Computed values

antipolar o-HfO2 (001) film (Pbca, freestanding, 6 cation layers thick), H2O adsorbed on both surfaces at 5 per 52 Å² each, indexed to lattice parameters 10.0, 5.2 and 5.0 Å | r2SCAN+rVV10 (remark: not checked against measurements) | bulk-referenced out-of-plane strain between cation planes 1 and 2 (labeled from the surface, two-face average): -7.5 % | bulk-referenced out-of-plane strain between cation planes 2 and 3 (labeled from the surface, two-face average): 1.4 % | bulk-referenced out-of-plane strain between cation planes 3 and 4 (labeled from the surface, two-face average): 0.4 %
a free-standing (001) film of 8 cation layers cut from antipolar orthorhombic (Pbca) Hf0.5Zr0.5O2, indexed on a 10.0 × 5.2 × 5.1 Å cell, Hf and Zr in alternate planes, bare | r2SCAN+rVV10 (remark: this method missed its lab check) | bulk-referenced out-of-plane strain between cation planes 1 and 2 (labeled from the surface, two-face average): -1.6 % | bulk-referenced out-of-plane strain between cation planes 2 and 3 (labeled from the surface, two-face average): 0.1 % | bulk-referenced out-of-plane strain between cation planes 3 and 4 (labeled from the surface, two-face average): 0.0 % | bulk-referenced out-of-plane strain between cation planes 4 and 5 (labeled from the surface, two-face average): 0.0 %
a free-standing (111) film of 2 cation layers cut from monoclinic (P21/c) ZrO2, bare | r2SCAN+rVV10 (remark: this method missed its lab check) | bulk-referenced out-of-plane strain between cation planes 1 and 2 (labeled from the surface, two-face average): -1.3 %